DFT results

crystal & space group & functional & remark & onset of direct absorption at 1 per μm [eV] & calculated onset above band gap [eV] & onset of direct absorption at 10 per μm [eV] & direct absorption at 589 nm [per μm] & efficiency of an ideal solar cell 0.5 μm thick by direct absorption [%] \\
\hline
C$_{13}$H$_{11}$NO$_{3}$S & #2 & r2SCAN+rVV10 shifted to the HSE06 gap & - & 4.57 & 0.04 & 4.73 & 0.00 & 0.0 \\
KZnP$_{3}$O$_{9}$ & #146 & r2SCAN shifted to the HSE06 gap & - & 7.72 & 0.61 & 8.84 & 0.00 & 0.0 \\
dysprosium erbium silver oxide (DyErAg$_{2}$O$_{4}$) & #164 & r2SCAN shifted to the HSE06 gap & 4f levels left out & 4.67 & 0.94 & 4.74 & 0.00 & 0.0 \\
trilithium niobate & #12 & r2SCAN shifted to the HSE06 gap & - & 4.09 & 0.23 & 5.46 & 0.00 & 0.0 \\
C$_{4}$H$_{6}$Cl$_{4}$N$_{2}$Te & #2 & r2SCAN+rVV10 shifted to the HSE06 gap & - & 4.38 & 0.15 & 4.47 & 0.00 & 0.0 \\
cesium metaniobate & #14 & r2SCAN shifted to the HSE06 gap & - & 5.11 & 0.05 & 5.46 & 0.00 & 0.0 \\
thallium dysprosium gallium iodide (Tl$_{2}$DyGaI$_{6}$) & #146 & r2SCAN+rVV10 shifted to the HSE06 gap & 4f levels left out & 3.34 & 0.15 & 3.46 & 0.00 & 2.0 \\
Ba5SeS4 & Immm & r2SCAN+rVV10 shifted to the HSE06 gap & - & 3.12 & 0.12 & 3.45 & 0.00 & 3.3 \\
GdBrF$_{2}$ & #166 & r2SCAN+rVV10 shifted to the HSE06 gap & - & 6.11 & 0.02 & 6.37 & 0.00 & 0.0 \\
strontium yttrium fluoride (Sr$_{4}$Y$_{3}$F$_{17}$) & #1 & r2SCAN shifted to the HSE06 gap & - & 9.43 & 0.68 & 10.48 & 0.00 & 0.0 \\
Rb2Zn3Se4 & Ibam & r2SCAN+rVV10 shifted to the HSE06 gap & - & 3.24 & 0.04 & 4.12 & 0.00 & 2.6 \\
C$_{24}$H$_{16}$Cd$_{2}$N$_{14}$O$_{6}$ & #2 & r2SCAN+rVV10 shifted to the HSE06 gap & - & 3.00 & 0.05 & 3.16 & 0.00 & 4.2 \\
francium zirconium selenide (Fr$_{4}$ZrSe$_{4}$) & #121 & r2SCAN+rVV10 shifted to the HSE06 gap & - & 3.36 & 0.12 & 3.74 & 0.00 & 1.9 \\
potassium pentachlorooxomolybdate(V) & #62 & r2SCAN+U+rVV10 shifted to the HSE06 gap & - & 3.09 & 0.01 & 3.49 & 0.00 & 3.4 \\
Ba3HfTa4O15 & Pc & r2SCAN shifted to the HSE06 gap & - & 4.73 & 0.86 & 5.09 & 0.00 & 0.0 \\
Na2MnGeO4 & Pc & r2SCAN+U shifted to the HSE06 gap & - & 3.48 & 0.11 & 5.83 & 0.00 & 1.3 \\
Al$_{2}$SiO$_{5}$ & #6 & r2SCAN shifted to the HSE06 gap & - & 7.09 & 0.92 & 8.45 & 0.00 & 0.0 \\
strontium platinum oxide (SrPtO$_{3}$) & #63 & r2SCAN shifted to the HSE06 gap & - & 2.95 & 0.14 & 3.66 & 0.00 & 5.1 \\
KNpV2O8 & C2/m & r2SCAN shifted to the HSE06 gap & - & 3.18 & 0.37 & 3.54 & 0.00 & 3.4 \\
C$_{4}$H$_{8}$MnN$_{2}$O$_{6}$ & #15 & r2SCAN+U+rVV10 shifted to the HSE06 gap & - & 4.91 & 0.09 & 6.76 & 0.00 & 0.0 \\
actinium beryllium aluminum oxide (AcBeAlO$_{4}$) & #82 & r2SCAN shifted to the HSE06 gap & - & 6.33 & 0.62 & 7.40 & 0.00 & 0.0 \\
anatase TiO2 & I41/amd & r2SCAN shifted to the HSE06 gap & - & 3.99 & 0.35 & 4.13 & 0.00 & 0.0 \\
Rb$_{2}$Co(SO$_{4}$)$_{2}$·6H$_{2}$O Tutton's salt & - & r2SCAN+U shifted to the HSE06 gap & - & 6.11 & 0.98 & 8.60 & 0.00 & 0.0 \\
C$_{12}$H$_{28}$Br$_{12}$Cu$_{6}$N$_{4}$Pb & #148 & r2SCAN+rVV10 shifted to the HSE06 gap & - & 3.96 & 0.23 & 4.10 & 0.00 & 0.0 \\